First-principles data

crystal & symmetry & system & functional & remark & result \\
\hline
SrNiGe$_{2}$ & Cmcm & - & PBEsol & - & DOS near E$_{F}$ (about ±0.2 eV) 0.514 states/eV per atom \\
InAlTeO$_{2}$ & Cm & - & HSE12s & - & computed energy band gap 0.0 eV \\
Ag$_{4}$Zn$_{5}$Al & P4/mmm & - & r2SCAN & - & formation energy per atom 0.0 eV per atom \\
CaMgCu$_{4}$O$_{6}$ & Pmm2 & - & PET-OMat-S (machine-learned potential) & - & lowest zone-centre optic mode frequency (negative when imaginary) 79.17 cm-1 \\
Ca$_{2}$ZnSb$_{2}$ & C2/m & -1% biaxial strain in the (010) plane & HSE06 & - & strain energy E$_{s}$ 1.458 meV per atom; mean in-plane normal stress in the tension-positive convention -0.853 GPa \\
Co4Al3 & I4/mmm & - & PET-OMat-S (machine-learned potential) & - & formation energy per atom -0.3 eV per atom \\
laitakarite (Bi4Se3) & R-3m & +2.4% uniaxial strain along [0001], other dimensions held & GFN1-xTB (tight binding) & - & strain energy E$_{s}$ 4.063 meV per atom; σ$_{uniaxial}$ (tensile > 0) 1.865 GPa \\
SnGe$_{2}$Si$_{3}$N$_{8}$ & Cc & - & PET-MAD-S 1.6 (machine-learned potential) & - & formation energy per atom -0.6 eV per atom \\
ScAl2Ga2N5 & I-4m2 & -1% biaxial strain in the (001) plane & HSE06 & - & lattice parameter along the a axis 3.160 Å; lattice constant c 22.91 Å; mass density 4.477 g cm⁻³; average nearest-neighbor distance ⟨d$_{NN}$⟩ 1.931 Å; shortest Sc nearest-neighbour distance 2.064 Å; longest Sc–X distance (X = first-shell neighbor) 2.064 Å \\
Ti$_{2}$TaSe$_{2}$Te$_{4}$ & P3m1 & - & rVV10 & - & computed energy band gap 0.0 eV \\
Be$_{3}$CdS$_{4}$ & P$\bar{4}$3m & on the lattice of Be3ZnS4 & PBEsol & - & average nearest-neighbor distance ⟨d$_{NN}$⟩ 2.126 Å; average Cd-site bond length (4 nearest neighbors) 2.374 Å \\
B2 AgSc & Pm$\bar{3}$m & +1% biaxial strain in the (001) plane, other dimensions held & PBEsol & without LO-TO splitting & highest-frequency Γ mode without LO–TO splitting 160 cm-1 \\
Pd$_{4}$Ir$_{4}$Si$_{3}$Ge & I4mm & - & PBEsol & without LO-TO splitting & highest-frequency Γ mode without LO–TO splitting 441 cm-1 \\
Na$_{2}$AgF$_{3}$ & P$\bar{3}$m1 & - & HSE06 & - & computed energy band gap 3.7 eV \\
Sc$_{6}$P$_{4}$SeS & C2 & - & PBEsol & - & volume 18 Å^3/atom \\
La$_{3}$Pd$_{4}$Cu$_{4}$ & Immm & - & r2SCAN & - & DOS near E$_{F}$ (about ±0.4 eV) 0.427 states/eV per atom; Voigt–Reuss–Hill shear modulus 25.35 GPa; Hill-averaged Young's modulus 69.67 GPa; Poisson's ratio (Hill) 0.374; v$_{L}$ (polycrystal) 3.850 km s⁻¹; v$_{t}$ (polycrystal) 1.728 km s⁻¹ \\
Ni5AgIn9 & P31m & -1% biaxial strain in the (0001) plane & HSE06 & - & computed energy band gap 0.0 eV \\
Pt$_{2}$PdMn$_{3}$ & P3m1 & no spin & PBEsol & - & volume 13 Å^3/atom \\
Hf3VCo4 & P4/mmm & -2% biaxial strain in the (001) plane & PBEsol+DMFT & - & maximum dynamically screened moment of a d shell in the paramagnetic state 0.529 Bohr magnetons; largest instantaneous d-shell moment m$_{inst}$ 1.950 Bohr magnetons; quasiparticle mass enhancement 1/Z 1.679 \\
Fe7Ni & Pmmm & +1% biaxial strain in the (100) plane & PET-OMat-S (machine-learned potential) & - & volume 12 Å^3/atom \\
Sr$_{4}$PbS$_{5}$ & I4/mmm & - & HSE06 & - & computed minimum direct band gap 1.980 eV \\
ZrNb$_{2}$Mn & P4/mmm & +3% uniaxial strain along [110] & AM05 & - & computed energy band gap 0.0 eV \\
COS & R3m & +2% biaxial strain in the (10-10) plane, other dimensions held & rev-vdW-DF2 & doubtful & CBM effective mass 2.02 m₀ \\
YGaN$_{2}$ & C2/m & on the lattice of YInN2 & r2SCAN & - & computed energy band gap 1.1 eV \\
Mg4SeSTe2 & Aem2 & - & PET-MAD-S 1.6+D3(BJ) (machine-learned potential) & - & lowest zone-centre optic mode frequency (negative when imaginary) 44.30 cm-1 \\
Hf$_{2}$Ta$_{5}$ & I4/mmm & - & MACE-MPA-0 (machine-learned potential) & - & B$_{0}$ 150 GPa \\
Hf$_{3}$Ta$_{3}$Si$_{4}$ & Amm2 & - & MS1 & - & volume 17 Å^3/atom \\
TlPbBr$_{3}$ & Pnma & - & HSE06 & - & computed energy band gap 3.3 eV \\
Sc$_{3}$Al$_{3}$WO$_{12}$ & R3 & - & CHGNet 0.3.0+D3(BJ) (machine-learned potential) & without LO-TO splitting & highest-frequency Γ mode without LO–TO splitting 869 cm-1 \\
KGeVCl6 & C2 & spins up-up-down-down & PBEsol & doubtful & E − E(FM start) 81.89 meV per V atom \\
Co2Pb3 & P-3m1 & - & RPA@PBEsol & doubtful: it includes the strain energy of another functional's geometry & formation energy per atom 0.4 eV per atom \\
Ti$_{3}$VSi$_{2}$N$_{2}$ & P$\bar{3}$m1 & - & r2SCAN & - & volume 12 Å^3/atom \\